formula	symmetry	functional	formation energy [eV atom⁻¹]
Ba4Te3S	P2/c	r2SCAN+rVV10	-2.17
CrLiP2Se6	C2, No. 5	r2SCAN+rVV10	-0.57
Y12Al7Ge	I4/mcm	DFT (r2SCAN)	-0.48
Fe2O16P4Pb3	P2_1/c, No. 14	r2SCAN+U	-2.20
PaPu4O10	I4/m	r2SCAN+U	-3.76
BiF6LiMg	P-31c, No. 163	DFT (r2SCAN)	-3.12
BiHgKSr	F-43m, No. 216	r2SCAN+rVV10	-0.71
PPt2Sr	P6_222, No. 180	DFT (r2SCAN)	-1.05